First-principles data

r2SCAN meta-GGA run on LuFe4B [P6/mmm] finished: density = 8.89 g/cm³, energy above competing phases = 34 meV/atom, cohesive energy = 5.05 eV/atom, states at Fermi level = 0.36 per eV per atom
r2SCAN meta-GGA run on CrHf2Mn2N5 [C2/m] finished: largest atomic moment = 3.91 μB, magnetisation = 0.00 T, lead of parallel spins over the best other order = -28 meV per magnetic atom